Relaxed structures from a DFT study of these cases:
- an O vacancy with added N near the interface of orthorhombic HfO2(100) on amorphous SiO2
- an O vacancy near the interface of orthorhombic HfO2(100) on amorphous SiO2

They can include metastable forms and reference structures, such as a clean host or a free molecule. Learned potentials proposed many of the starting structures, and made any amorphous part.

A periodic cell (Hf50NO173Si37, charge +3), relaxed in r2SCAN:
261
Lattice="11.2608 0 0 0.0512 11.2991 0 0 0 25.829" pbc="T T T"
O 9.621 7.982 0.004
O 11.155 10.238 0.027
O 6.702 1.068 0.137
O 2.839 6.022 0.181
O 4.92 7.654 0.199
O 9.263 1.888 0.3
O 0.297 6.745 0.339
O 7.22 8.833 0.259
O 4.836 4.112 0.444
O 2.44 10.917 0.384
Hf 2.422 1.832 0.907
Hf 9.07 4.095 0.918
Hf 1.065 4.927 0.888
Hf 3.535 9.282 1.04
Hf 4.613 5.879 1.235
Hf 11.244 8.576 1.157
Hf 6.806 10.677 1.228
Hf 5.889 2.765 1.341
Hf 10.432 0.601 1.415
Hf 8.189 7.374 1.383
O 4.232 1.563 1.782
O 10.863 3.667 1.832
O 8.76 10.681 1.753
O 6.544 6.161 1.868
O 1.84 8.413 1.889
O 7.691 3.299 2.415
O 2.034 3.389 2.414
O 5.329 10.051 2.397
O 0.955 1.078 2.463
O 9.898 7.886 2.539
O 8.865 5.568 2.558
O 4.156 7.882 2.618
O 6.492 0.992 2.722
O 3.291 5.562 2.676
O 11.004 10.177 2.679
O 0.746 6.076 2.951
O 7.487 8.606 3.001
O 9.783 1.59 3.132
O 5.321 3.904 3.073
O 3.021 10.653 3.054
Hf 4.605 0.494 3.573
Hf 0.282 2.816 3.574
Hf 7.036 5.066 3.599
Hf 2.418 7.282 3.56
Hf 9.242 9.64 3.677
Hf 5.628 8.546 3.918
Hf 7.94 1.782 3.99
Hf 3.433 4.025 3.97
Hf 10.275 6.259 3.964
Hf 1.264 10.821 3.966
O 3.473 1.919 4.473
O 10.303 4.186 4.512
O 5.806 6.475 4.466
O 1.246 8.721 4.5
O 8.088 11.027 4.552
O 9.543 8.053 5.025
O 5.05 10.299 5.019
O 0.508 1.272 5.065
O 7.296 3.527 5.055
O 2.742 5.782 5.099
O 1.67 3.517 5.188
O 8.429 5.786 5.168
O 3.924 8.034 5.217
O 6.159 1.265 5.297
O 10.671 10.317 5.292
O 4.661 4.213 5.719
O 0.148 6.472 5.734
O 6.921 8.772 5.683
O 9.127 1.972 5.804
O 2.427 11.011 5.756
Hf 2.294 1.772 6.233
Hf 9.09 4.045 6.218
Hf 4.572 6.298 6.193
Hf 0.088 8.565 6.225
Hf 6.846 10.82 6.236
Hf 8.103 7.38 6.514
Hf 10.336 0.588 6.622
Hf 5.862 2.842 6.59
Hf 1.377 5.089 6.586
Hf 3.638 9.61 6.556
O 6.402 6.193 7.092
O 1.923 8.455 7.106
O 4.133 1.689 7.161
O 10.903 3.909 7.167
O 8.637 10.756 7.238
O 9.864 7.923 7.607
O 5.399 10.162 7.641
O 0.85 1.105 7.69
O 7.639 3.396 7.713
O 3.17 5.606 7.651
O 2.01 3.348 7.849
O 8.765 5.631 7.76
O 4.286 7.908 7.812
O 6.531 1.099 7.939
O 11.018 10.153 7.898
O 0.789 6.201 8.344
O 7.518 8.483 8.325
O 5.287 3.904 8.389
O 3.066 10.702 8.393
O 9.747 1.67 8.527
Hf 4.721 0.591 8.847
Hf 6.934 5.189 8.826
Hf 2.522 7.387 8.797
Hf 0.196 2.849 8.875
Hf 9.217 9.645 8.87
Hf 10.17 6.331 9.068
Hf 3.466 4.029 9.189
Hf 5.691 8.605 9.207
Hf 1.241 10.801 9.215
Hf 7.857 1.96 9.292
O 5.66 6.523 9.674
O 1.286 8.732 9.657
O 3.528 1.929 9.844
O 10.279 4.286 9.79
O 9.604 8.05 10.145
O 2.743 5.781 10.175
O 8.37 11.219 10.193
O 0.547 1.255 10.331
O 8.373 5.925 10.322
O 5.171 10.388 10.253
O 7.202 3.718 10.389
O 6.122 1.402 10.534
O 1.666 3.481 10.469
O 3.9 8.116 10.519
O 10.767 10.262 10.507
O 7.062 8.959 10.858
O 4.558 4.216 11.05
O 11.271 6.467 10.996
O 2.458 10.93 11.126
O 8.936 2.23 11.158
Hf 4.446 6.318 11.417
Hf 0.15 8.473 11.357
Hf 10.028 0.613 11.472
Hf 2.414 1.64 11.46
Hf 8.972 4.286 11.46
Hf 6.664 10.905 11.497
Hf 1.28 5.114 11.58
Hf 8.2 7.519 11.73
Hf 5.916 3.022 12.089
O 6.371 6.344 12.115
Hf 3.436 9.438 12.228
O 10.866 3.888 12.292
O 1.812 8.309 12.278
O 2.768 5.914 12.723
O 9.787 8.427 12.715
O 3.926 1.36 12.753
O 0.687 0.824 12.852
O 8.845 5.847 12.937
O 5.203 10.414 13.012
O 9.318 10.91 12.991
O 6.43 1.193 13.07
N 11.162 1.764 13.064
O 2.034 3.276 13.175
O 7.512 3.859 13.167
O 4.587 7.665 13.167
O 7.248 8.326 13.392
Si 6.112 7.227 13.529
O 4.738 3.647 13.625
Si 5.031 0.597 13.722
Si 0.406 3.534 13.688
O 0.692 5.249 13.85
Si 9.815 9.614 13.862
Si 7.886 5.187 14.127
O 2.772 9.905 14.056
Si 2.089 6.063 14.242
O 0.154 9.574 14.168
Si 3.317 3.601 14.343
O 6.574 6.07 14.593
Si 1.602 9.126 14.836
O 1.82 7.492 14.853
O 11.136 3.03 15.083
O 2.962 5.01 15.088
O 8.91 9.509 15.164
O 4.889 0.803 15.32
O 2.945 2.416 15.377
O 8.798 5.029 15.439
O 0.341 0.468 15.947
Si 4.162 1.907 16.329
Si 11.033 1.93 16.281
O 9.631 7.379 16.428
O 1.528 9.512 16.405
O 5.027 3.281 16.513
O 9.459 1.754 16.566
Si 9.427 5.805 16.749
Si 9.117 8.908 16.661
O 10.789 5.028 17.147
Si 0.476 10.548 17.053
O 7.455 3.231 17.273
O 10.305 9.807 17.306
O 0.56 2.64 17.486
O 7.711 9.007 17.471
O 3.71 1.418 17.8
Si 8.61 2.28 17.841
Si 5.995 3.701 17.752
O 8.546 5.695 18.067
Si 11.024 3.836 18.244
O 6.03 5.262 18.196
O 0.959 11.219 18.436
O 7.948 1.024 18.593
O 9.63 3.162 18.755
O 5.546 2.794 19.003
Si 7.022 8.897 18.964
Si 7.302 5.861 19.058
O 5.403 9.03 19.175
Si 4.249 1.878 19.297
O 0.671 4.312 19.443
O 7.297 7.402 19.486
O 1.247 6.907 19.698
O 9.981 0.05 19.866
Si 8.395 0.164 19.89
O 7.739 10.017 19.878
Si 0.303 10.931 19.898
O 4.714 0.567 20.089
O 0.418 9.346 20.074
O 3.274 2.697 20.319
O 7.491 5.01 20.41
Si 1.175 5.459 20.418
O 2.995 8.802 20.378
Si 1.479 8.258 20.566
Si 4.602 8.791 20.589
O 2.655 5.146 20.945
O 0.965 0.444 21.083
O 8.013 0.989 21.2
O 5.097 4.342 21.171
O 5.058 7.422 21.328
Si 3.578 3.917 21.387
Si 4.683 0.195 21.673
Si 6.587 4.615 21.691
O 0.174 5.529 21.688
O 5.027 9.919 21.675
O 1.057 7.96 22.11
O 3.254 0.485 22.312
O 7.216 3.284 22.329
Si 7.246 1.683 22.401
Si 1.677 0.67 22.499
O 5.761 1.061 22.506
O 6.476 5.798 22.796
Si 0.423 6.644 22.829
Si 5.413 7.018 22.854
O 3.392 3.655 22.985
O 1.377 2.139 23.117
O 1.244 10.89 23.628
O 4.063 6.66 23.663
O 10.316 6.787 23.666
O 6.129 8.231 23.693
O 8.097 1.369 23.755
O 1.566 6.208 23.875
Si 2.518 2.837 24.07
Si 2.79 6.946 24.642
O 3.318 1.73 24.926
O 2.614 8.477 25.149
Si 7.903 1.902 25.235
Si 10.114 6.428 25.237
Si 5.854 8.684 25.194
Si 1.145 11.072 25.209
O 1.88 3.569 25.441
O 10.614 4.763 25.472
O 7.407 3.402 25.607
O 5.185 10.106 25.605
O 0.591 1.238 25.758
O 8.578 5.878 25.796

A periodic cell (Hf50NO173Si37, charge +1), relaxed in r2SCAN:
261
Lattice="11.2608 0 0 0.0512 11.2991 0 0 0 25.829" pbc="T T T"
O 9.624 7.98 0.004
O 11.153 10.229 0.025
O 6.702 1.066 0.13
O 2.846 6.016 0.182
O 4.92 7.647 0.213
O 9.265 1.887 0.286
O 0.308 6.752 0.333
O 7.221 8.837 0.261
O 4.848 4.126 0.418
O 2.437 10.916 0.381
Hf 2.407 1.832 0.922
Hf 9.065 4.098 0.925
Hf 1.069 4.936 0.917
Hf 3.535 9.292 1.073
Hf 11.242 8.576 1.171
Hf 6.803 10.68 1.241
Hf 5.879 2.773 1.336
Hf 4.614 5.87 1.261
Hf 10.425 0.604 1.42
Hf 8.188 7.376 1.392
O 8.755 10.688 1.745
O 4.227 1.572 1.771
O 10.857 3.663 1.822
O 6.548 6.17 1.863
O 1.839 8.412 1.885
O 0.95 1.077 2.446
O 7.678 3.301 2.402
O 2.021 3.387 2.409
O 5.32 10.043 2.392
O 9.892 7.888 2.543
O 8.86 5.572 2.554
O 4.147 7.876 2.63
O 6.474 0.996 2.719
O 3.253 5.557 2.663
O 10.993 10.181 2.675
O 0.73 6.079 2.938
O 5.305 3.943 3.037
O 7.482 8.616 2.993
O 3.017 10.653 3.022
O 9.769 1.597 3.116
Hf 4.596 0.495 3.582
Hf 0.269 2.821 3.585
Hf 7.035 5.074 3.612
Hf 2.412 7.282 3.584
Hf 9.238 9.645 3.696
Hf 5.628 8.544 3.936
Hf 7.928 1.785 4.001
Hf 3.426 4.034 3.984
Hf 10.269 6.263 3.983
Hf 1.26 10.82 3.967
O 3.475 1.934 4.449
O 10.292 4.194 4.498
O 5.803 6.478 4.457
O 1.238 8.727 4.491
O 8.076 11.034 4.543
O 0.502 1.27 5.024
O 7.279 3.533 5.04
O 9.53 8.06 5.028
O 5.044 10.302 5.009
O 2.735 5.782 5.089
O 1.663 3.519 5.18
O 8.427 5.792 5.171
O 3.92 8.031 5.219
O 6.154 1.271 5.302
O 10.671 10.319 5.282
O 4.657 4.219 5.707
O 0.157 6.486 5.718
O 6.914 8.778 5.678
O 2.443 11.021 5.719
O 9.122 1.986 5.773
Hf 2.282 1.779 6.24
Hf 9.073 4.05 6.239
Hf 4.56 6.299 6.221
Hf 0.077 8.575 6.247
Hf 6.828 10.833 6.267
Hf 8.092 7.39 6.542
Hf 10.322 0.599 6.621
Hf 5.846 2.843 6.621
Hf 1.37 5.091 6.604
Hf 3.64 9.622 6.568
O 10.894 3.923 7.14
O 6.394 6.194 7.089
O 1.918 8.479 7.103
O 4.113 1.708 7.157
O 8.626 10.77 7.219
O 0.837 1.111 7.611
O 3.152 5.617 7.637
O 9.861 7.916 7.6
O 5.394 10.169 7.634
O 7.62 3.398 7.697
O 1.993 3.358 7.85
O 8.742 5.639 7.765
O 4.28 7.913 7.81
O 10.995 10.16 7.883
O 6.491 1.124 7.957
O 0.775 6.203 8.328
O 7.513 8.507 8.321
O 3.075 10.725 8.345
O 5.255 3.912 8.399
O 9.729 1.689 8.466
Hf 2.522 7.368 8.805
Hf 4.663 0.646 8.909
Hf 0.192 2.853 8.881
Hf 6.92 5.181 8.85
Hf 9.205 9.694 8.905
Hf 10.158 6.341 9.078
Hf 5.688 8.63 9.214
Hf 1.262 10.767 9.195
Hf 7.873 1.93 9.315
Hf 3.438 3.96 9.275
O 1.251 8.697 9.63
O 10.234 4.284 9.748
O 5.672 6.548 9.666
O 3.458 1.94 9.893
O 0.572 1.194 10.147
O 9.575 8.072 10.137
O 8.283 11.206 10.112
O 2.748 5.778 10.177
O 5.177 10.412 10.235
O 8.367 5.932 10.331
O 7.218 3.7 10.374
O 1.581 3.52 10.488
O 3.884 8.132 10.506
O 10.747 10.284 10.508
O 6.103 1.426 10.555
O 7.025 8.951 10.88
O 11.261 6.497 10.964
O 2.443 10.835 11.035
O 4.59 4.246 11.065
O 8.979 2.21 11.167
Hf 0.134 8.502 11.346
Hf 4.444 6.343 11.417
Hf 8.989 4.281 11.464
Hf 6.662 10.922 11.499
Hf 10.206 0.678 11.599
Hf 2.123 1.582 11.621
Hf 1.267 5.166 11.631
Hf 8.194 7.529 11.739
Hf 5.923 3.027 12.088
O 6.367 6.346 12.118
Hf 3.391 9.467 12.22
O 10.815 4.082 12.33
O 1.78 8.3 12.289
N 0.198 1.923 12.63
O 2.813 5.95 12.724
O 9.776 8.463 12.707
O 3.777 1.269 12.807
O 0.759 0.576 12.854
O 8.818 5.881 12.949
O 5.19 10.393 13
O 9.318 10.942 13.03
O 6.349 1.195 13.069
O 2.124 3.363 13.177
O 7.526 3.859 13.166
O 4.59 7.676 13.167
O 7.25 8.32 13.414
Si 6.105 7.229 13.53
Si 0.428 3.417 13.575
O 4.776 3.585 13.649
Si 4.943 0.577 13.704
O 0.76 5.267 13.853
Si 9.814 9.636 13.874
Si 7.878 5.196 14.121
O 2.758 9.896 14.073
Si 3.344 3.627 14.346
Si 2.134 6.068 14.251
O 0.123 9.492 14.268
O 6.557 6.063 14.597
O 1.881 7.49 14.901
Si 1.608 9.109 14.868
O 11.205 3.008 15.018
O 3.064 5.053 15.091
O 8.89 9.511 15.173
O 4.856 0.776 15.323
O 2.952 2.466 15.411
O 8.776 5.033 15.45
O 0.365 0.45 15.951
Si 11.083 1.935 16.206
Si 4.165 1.9 16.319
O 9.632 7.376 16.45
O 1.55 9.504 16.448
O 9.502 1.776 16.52
O 5.072 3.245 16.533
Si 9.433 5.796 16.743
Si 9.123 8.91 16.655
O 10.796 5.022 17.141
Si 0.481 10.546 17.054
O 7.494 3.211 17.306
O 10.305 9.807 17.319
O 0.593 2.637 17.441
O 7.719 9.003 17.483
O 3.718 1.419 17.806
Si 8.669 2.255 17.815
Si 6.029 3.665 17.768
O 8.571 5.68 18.083
Si 11.059 3.815 18.21
O 6.053 5.228 18.218
O 0.934 11.233 18.447
O 8.025 0.978 18.557
O 9.68 3.126 18.75
O 5.577 2.762 19.027
Si 7.033 8.884 18.966
Si 7.325 5.844 19.063
O 5.413 9.015 19.183
Si 4.261 1.865 19.296
O 0.694 4.299 19.424
O 7.304 7.388 19.489
O 1.263 6.892 19.696
Si 8.405 0.15 19.891
O 7.734 10.008 19.891
Si 0.313 10.921 19.91
O 9.985 0.009 19.962
O 4.701 0.545 20.092
O 0.447 9.334 20.065
O 3.297 2.69 20.329
O 7.511 5.011 20.43
Si 1.183 5.441 20.41
O 3.013 8.78 20.391
Si 1.494 8.242 20.565
Si 4.619 8.779 20.598
O 2.662 5.133 20.948
O 0.994 0.434 21.085
O 7.979 1.013 21.166
O 5.106 4.352 21.18
O 5.079 7.414 21.341
Si 3.59 3.91 21.397
Si 4.683 0.185 21.677
Si 6.596 4.619 21.703
O 0.184 5.517 21.683
O 5.04 9.911 21.682
O 1.055 7.949 22.104
O 3.262 0.466 22.331
O 7.214 3.285 22.344
Si 7.241 1.683 22.398
Si 1.685 0.666 22.51
O 5.757 1.062 22.505
O 6.489 5.798 22.812
Si 0.432 6.63 22.831
Si 5.421 7.015 22.872
O 3.4 3.65 22.993
O 1.387 2.141 23.113
O 1.237 10.888 23.631
O 8.095 1.359 23.746
O 4.067 6.654 23.665
O 10.324 6.777 23.665
O 6.129 8.23 23.708
O 1.582 6.205 23.869
Si 2.519 2.838 24.085
Si 2.797 6.947 24.654
O 3.313 1.726 24.93
O 2.625 8.478 25.147
Si 7.903 1.899 25.231
Si 10.12 6.428 25.244
Si 5.848 8.682 25.213
Si 1.141 11.067 25.215
O 1.877 3.571 25.448
O 10.619 4.77 25.479
O 7.41 3.401 25.59
O 5.179 10.105 25.609
O 0.584 1.235 25.747
O 8.58 5.88 25.792

A periodic cell (Hf50NO173Si37, charge +4, net moment 1 μB), relaxed in r2SCAN:
261
Lattice="11.2608 0 0 0.0512 11.2991 0 0 0 25.829" pbc="T T T"
O 11.154 10.224 0.028
O 6.704 1.045 0.138
O 2.835 6.004 0.163
O 4.918 7.645 0.187
O 9.263 1.858 0.294
O 0.3 6.719 0.326
O 7.22 8.815 0.259
O 2.443 10.9 0.385
O 4.832 4.085 0.459
Hf 2.433 1.813 0.901
Hf 9.075 4.065 0.916
Hf 1.067 4.905 0.887
Hf 3.53 9.254 1.023
Hf 11.245 8.551 1.141
Hf 4.611 5.866 1.212
Hf 6.809 10.657 1.23
Hf 5.896 2.74 1.344
Hf 10.437 0.58 1.416
Hf 8.191 7.348 1.37
O 4.237 1.537 1.791
O 10.866 3.642 1.843
O 8.765 10.656 1.758
O 6.542 6.133 1.866
O 1.839 8.389 1.889
O 7.699 3.274 2.422
O 2.042 3.364 2.424
O 5.339 10.033 2.409
O 0.959 1.055 2.478
O 9.903 7.861 2.528
O 8.868 5.543 2.561
O 4.162 7.863 2.61
O 6.502 0.972 2.728
O 3.306 5.54 2.67
O 11.012 10.151 2.679
O 0.752 6.051 2.953
O 7.493 8.574 3.002
O 9.79 1.564 3.145
O 5.331 3.862 3.093
O 3.026 10.629 3.07
Hf 2.423 7.259 3.549
Hf 4.61 0.471 3.571
Hf 0.29 2.791 3.575
Hf 7.038 5.039 3.592
Hf 9.246 9.614 3.664
Hf 5.631 8.525 3.91
Hf 7.947 1.756 3.992
Hf 3.44 4.001 3.962
Hf 10.278 6.235 3.956
Hf 1.267 10.799 3.967
O 3.478 1.893 4.489
O 10.314 4.161 4.529
O 5.814 6.45 4.469
O 1.252 8.695 4.501
O 8.094 11 4.554
O 9.553 8.028 5.021
O 5.057 10.277 5.031
O 0.515 1.25 5.095
O 7.308 3.502 5.067
O 2.75 5.759 5.097
O 1.675 3.495 5.192
O 8.433 5.76 5.171
O 3.93 8.013 5.215
O 6.169 1.24 5.304
O 10.674 10.297 5.294
O 4.664 4.186 5.73
O 0.149 6.444 5.74
O 6.927 8.747 5.685
O 9.135 1.942 5.834
O 2.424 10.985 5.777
Hf 2.311 1.749 6.235
Hf 9.096 4.021 6.216
Hf 4.585 6.275 6.181
Hf 0.096 8.539 6.213
Hf 6.857 10.793 6.228
Hf 8.107 7.35 6.503
Hf 10.354 0.554 6.624
Hf 5.873 2.818 6.586
Hf 1.386 5.066 6.575
Hf 3.651 9.586 6.552
O 6.409 6.164 7.1
O 1.931 8.425 7.103
O 4.149 1.657 7.174
O 10.899 3.883 7.202
O 8.649 10.731 7.236
O 3.177 5.589 7.646
O 9.868 7.899 7.606
O 0.86 1.083 7.748
O 7.655 3.376 7.732
O 5.416 10.14 7.658
O 2.02 3.327 7.837
O 8.776 5.606 7.773
O 4.3 7.889 7.816
O 11.037 10.124 7.894
O 6.545 1.083 7.952
O 7.519 8.444 8.323
O 5.312 3.884 8.394
O 0.796 6.176 8.357
O 3.079 10.661 8.41
O 9.762 1.636 8.616
Hf 6.944 5.175 8.833
Hf 2.528 7.376 8.782
Hf 9.22 9.597 8.84
Hf 4.746 0.551 8.855
Hf 0.198 2.833 8.879
Hf 3.486 4.02 9.147
Hf 10.177 6.305 9.073
Hf 5.698 8.591 9.214
Hf 1.259 10.778 9.219
Hf 7.837 1.96 9.303
O 5.66 6.504 9.689
O 1.3 8.719 9.667
O 3.551 1.913 9.815
O 10.329 4.274 9.858
O 9.609 8.021 10.147
O 2.748 5.763 10.161
O 8.368 11.216 10.159
O 8.384 5.898 10.339
O 5.175 10.361 10.298
O 1.694 3.447 10.431
O 7.204 3.705 10.418
O 0.535 1.248 10.474
O 3.895 8.099 10.527
O 10.765 10.231 10.478
O 6.14 1.372 10.557
O 7.096 8.965 10.845
O 4.531 4.206 11.042
O 11.279 6.453 11.028
O 2.489 10.964 11.121
O 8.946 2.23 11.229
Hf 9.964 0.574 11.352
Hf 2.453 1.67 11.417
Hf 4.443 6.306 11.423
Hf 0.15 8.452 11.358
Hf 8.983 4.279 11.502
Hf 1.302 5.077 11.509
Hf 6.693 10.892 11.546
Hf 8.201 7.509 11.724
Hf 5.891 3.028 12.107
O 6.363 6.37 12.124
Hf 3.464 9.458 12.2
O 1.806 8.398 12.292
O 10.899 3.865 12.386
O 3.994 1.5 12.72
O 2.674 5.992 12.702
O 9.79 8.404 12.729
O 9.159 10.87 12.865
O 8.839 5.851 12.953
O 5.171 10.476 13.026
O 6.452 1.22 13.105
O 1.975 3.473 13.226
O 7.487 3.878 13.181
O 4.573 7.688 13.173
N 0.239 0.661 13.304
O 1.366 0.86 13.432
O 7.235 8.37 13.374
Si 6.106 7.263 13.534
O 4.73 3.793 13.613
Si 5.029 0.664 13.729
Si 0.403 3.859 13.807
Si 9.738 9.648 13.809
O 2.734 10.043 14.017
Si 7.862 5.202 14.139
O 0.607 5.453 14.07
O 0.115 9.717 14.069
Si 2.083 6.21 14.249
Si 3.326 3.752 14.358
O 6.573 6.117 14.604
O 11.086 2.782 14.771
O 1.832 7.646 14.829
Si 1.57 9.258 14.801
O 2.987 5.173 15.085
O 8.902 9.586 15.152
O 4.838 0.884 15.315
O 2.938 2.552 15.365
O 8.78 5.027 15.443
O 0.234 0.462 15.965
Si 10.963 1.95 16.176
Si 4.134 2.002 16.329
O 9.555 7.417 16.368
O 1.46 9.582 16.376
O 9.393 1.865 16.476
O 5.02 3.358 16.52
Si 9.06 8.944 16.645
Si 9.393 5.849 16.737
O 10.786 5.106 17.089
Si 0.402 10.573 17.086
O 0.551 2.748 17.275
O 7.44 3.302 17.309
O 10.248 9.806 17.337
O 7.648 9.037 17.435
O 3.667 1.496 17.788
Si 8.609 2.341 17.816
Si 5.977 3.76 17.779
O 8.547 5.731 18.075
Si 11.053 3.89 18.153
O 6.019 5.319 18.224
O 0.895 11.266 18.448
O 7.994 1.059 18.553
O 9.685 3.19 18.694
Si 6.983 8.929 18.944
O 5.522 2.826 19.005
Si 7.304 5.906 19.075
O 5.364 9.024 19.152
Si 4.224 1.911 19.295
O 0.735 4.327 19.342
O 7.313 7.452 19.486
O 1.246 6.914 19.671
O 7.676 10.075 19.837
O 9.949 0.031 19.92
Si 8.371 0.2 19.873
Si 0.274 10.938 19.922
O 4.684 0.583 20.06
O 0.418 9.351 20.055
O 3.26 2.716 20.334
O 7.491 5.045 20.42
Si 1.186 5.457 20.374
O 2.978 8.807 20.394
Si 1.464 8.255 20.558
Si 4.586 8.797 20.58
O 2.657 5.163 20.939
O 0.948 0.449 21.096
O 7.972 1.052 21.159
O 5.097 4.357 21.182
O 5.055 7.432 21.318
Si 3.576 3.937 21.397
Si 4.673 0.209 21.647
O 0.17 5.501 21.636
O 5.033 9.936 21.646
Si 6.587 4.639 21.7
O 1.018 7.939 22.091
O 3.247 0.479 22.302
O 7.215 3.313 22.348
Si 7.225 1.711 22.39
Si 1.674 0.666 22.504
O 5.738 1.091 22.48
O 6.473 5.821 22.805
Si 0.407 6.604 22.797
Si 5.405 7.035 22.845
O 3.385 3.67 22.994
O 1.379 2.133 23.13
O 4.052 6.671 23.65
O 10.304 6.727 23.648
O 1.246 10.88 23.631
O 8.076 1.363 23.739
O 6.117 8.251 23.682
O 1.557 6.186 23.848
Si 2.525 2.831 24.072
Si 2.772 6.929 24.622
O 3.329 1.722 24.926
O 2.593 8.457 25.149
Si 7.901 1.879 25.226
Si 10.114 6.395 25.225
Si 5.855 8.68 25.189
Si 1.146 11.056 25.21
O 1.886 3.55 25.451
O 10.618 4.731 25.477
O 7.407 3.378 25.616
O 5.184 10.096 25.618
O 0.597 1.221 25.77
O 8.582 5.848 25.796
O 9.623 7.953 25.818
